DFT results

rev-vdW-DF2 gives an ordered monolayer of the phosphonic acid C10H6F17O3P (R-PO(OH)2 → RPO3H* + H*, R = 1H,1H,2H,2H-perfluorodecyl, H* on a surface anion) on bare tetragonal SrTiO3(001), TiO2-ended (coverage 3.3 molecules nm⁻², 1 per surface cell) (remark: this kind of calculation missed its lab check; such tilts were far too large) a tail-group tilt (from surface normal) of 37 deg.